amorphous SiO2 film surface with an areal OH density of 4.1/nm², reaction O-H* + MoOF4 → O-MoOF3* + HF at a full inhibitor layer of acetic acid (bound by AcOH + OH* → C2H3O2* + H2O; 3.4 per nm²), 1.45 nm² cell, gas at 10 Pa
functional: transition-state theory on HSE06-D3(BJ)//r2SCAN+rVV10
remark: not checked against measurements; one patch of a glass that a learned potential made; the slab has a lower form; with estimated vibrations
log10 of net reaction events per site per second at 250 °C, disregarding competing reactions: -9.8
log10 of net reaction events per site per second at 400 °C, disregarding competing reactions: -7.8
log10 of net reaction events per site per second at 550 °C, disregarding competing reactions: -6.5